According to r2SCAN+rVV10, a C atom (bonded to 3 H and N; one of 6 alike) of gaseous (cyclopentadienyl)tris(dimethylamido)titanium (TiCp(NMe2)3) (free gas-phase molecule) has a shortest bond length C-H of 1.09 Å, a longest bond length C-H of 1.10 Å and a bond length C-N of 1.45 Å.
According to r2SCAN+rVV10, a C atom (in C2H5; bonded to 3 H and C) of reacted ZnEt2 (split into C2H5Zn (on Ir) and C2H5 (on Ir)) on Ir(111), with a quarter layer of O in fcc hollows (2×2) (coverage 0.98 per nm²) (remark: other products may be lower) has a shortest bond length C-H of 1.09 Å, a longest bond length C-H of 1.10 Å, a bond length C-C of 1.51 Å and a height above the adsorbate-free surface's top heavy atom of 1.8 Å.
According to r2SCAN+rVV10, a C atom (in CH3; bonded to 3 H, and to 3 Ru of the surface; one of 2 alike) of reacted AlMe3 (split into CH3Al (on Ru) and 2 × CH3 (on Ru)) on bare Ru(0001) (coverage 0.99 per nm²) (remark: other products may be lower) has a shortest bond length C-H of 1.11 Å, a longest bond length C-H of 1.12 Å, a shortest bond length C-Ru (to the surface) of 2.28 Å, a longest bond length C-Ru (to the surface) of 2.30 Å and a height above the adsorbate-free surface's top heavy atom of 1.7 Å.
According to r2SCAN+rVV10, a C atom (bonded to 3 H and N; one of 4 alike) of intact adsorbed W(NtBu)2(NMe2)2 on pristine (0001) facet of α-phase Al2O3 (adsorption density 0.73 nm⁻²) has a shortest bond length C-H of 1.09 Å, a longest bond length C-H of 1.10 Å, a bond length C-N of 1.48 Å and a height above the adsorbate-free surface's top heavy atom of 2.7 Å.
According to r2SCAN+rVV10, a C atom (in CH3; bonded to 3 H, and to Al of the surface; one of 2 alike) of reacted GaMe3 (split into CH3Ga (on Al and N) and 2 × CH3 (on Al)) on bare AlN(10-10) surface (adsorption density 1.08 nm⁻²) (remark: other products may be lower) has a shortest bond length C-H of 1.09 Å, a longest bond length C-H of 1.10 Å, a bond length C-Al (to the surface) of 1.99 Å and a height above the adsorbate-free surface's top heavy atom of 2.1 Å.
At the r2SCAN+rVV10 level, a C atom (in C7H10HfN; bonded to 2 H, N and Hf) of the adsorbed product of the step O-Hf(C5H5)(NMe2)2* → O-Hf(C5H5)(NMeCH2)* + HNMe2 (earlier: HfCp(NMe2)3 binds at O-H and loses NMe2 as HNMe2) on SiO2(101) (α-cristobalite, single SiOH: 4.9 nm⁻²) (adsorption density 0.61 nm⁻²) (remark: the product may have lower forms) shows a shortest bond length C-H of 1.09 Å, a longest bond length C-H of 1.10 Å, a bond length C-N of 1.45 Å, a bond length C-Hf of 2.18 Å and a height above the adsorbate-free surface's top heavy atom of 2.4 Å.
At the r2SCAN+rVV10 level, a C atom (bonded to 3 H and Al; one of 2 alike) of intact adsorbed AlMe2Cl on (NH2 + H)/Si(100)-(2×1) (one pair per dimer, all NH2 on one side of the row) (adsorption density 0.85 nm⁻²) shows a shortest bond length C-H of 1.09 Å, a longest bond length C-H of 1.10 Å, a bond length C-Al of 1.96 Å and a height above the adsorbate-free surface's top heavy atom of 2.8 Å.
According to r2SCAN+rVV10, a C atom (bonded to 3 H and O) of intact adsorbed SiMe3(OMe) on Mo(110) (clean surface) (adsorption density 0.89 nm⁻²) has a shortest bond length C-H of 1.09 Å, a longest bond length C-H of 1.11 Å, a bond length C-O of 1.44 Å and a height above the adsorbate-free surface's top heavy atom of 2.9 Å.
According to r2SCAN+rVV10, a C atom (in C2H6Al; bonded to 3 H and Al; one of 2 alike) of the adsorbed product of the step O-H* + AlMe3 → O-AlMe2* + CH4 on am-InGaZnO4 with a surface OH concentration of 6.9 per nm² (adsorption density 0.86 nm⁻²) (remark: one small patch, and a learned potential made the glass; the surface is metastable, as it has a lower form; the product may have lower forms) has a shortest bond length C-H of 1.09 Å, a longest bond length C-H of 1.10 Å, a bond length C-Al of 1.96 Å and a height above the adsorbate-free surface's top heavy atom of 1.8 Å.
At the r2SCAN+rVV10 level, a C atom (in CH3O; bonded to 3 H and O) of reacted MeOH (split into CH3O (on Ga) and H (on N)) on bare GaN(10-10) surface (adsorption density 1.01 nm⁻²) (remark: other products may be lower) shows a shortest bond length C-H of 1.09 Å, a longest bond length C-H of 1.10 Å, a bond length C-O of 1.41 Å and a height above the adsorbate-free surface's top heavy atom of 2.6 Å.
At the r2SCAN+rVV10 level, a C atom (in C8H24N4Ta; bonded to 3 H and N; one of 8 alike) of reacted Ta(NMe2)5 (split into C8H24N4Ta (on Rh) and C2H6N (on Rh)) on Rh(111) (clean surface) (adsorption density 1.01 nm⁻²) (remark: other products may be lower) shows a shortest bond length C-H of 1.09 Å, a longest bond length C-H of 1.10 Å, a bond length C-N of 1.44 Å and a height above the adsorbate-free surface's top heavy atom of 5.2 Å.
According to r2SCAN+rVV10, a C atom (bonded to 3 H and N; one of 4 alike) of intact adsorbed SiMe2(NMe2)2 on bare TiN(100) surface (adsorption density 0.86 nm⁻²) has a shortest bond length C-H of 1.09 Å, a longest bond length C-H of 1.10 Å, a bond length C-N of 1.48 Å and a height above the adsorbate-free surface's top heavy atom of 2.8 Å.